Computed values

4H-SiC by DD-RSH-CAM => calculated widest gap near the Fermi level 3.377 eV, calculated gap between filled and empty levels 3.377 eV; vs expt.: band gap 3.26 eV (4H, 300 K)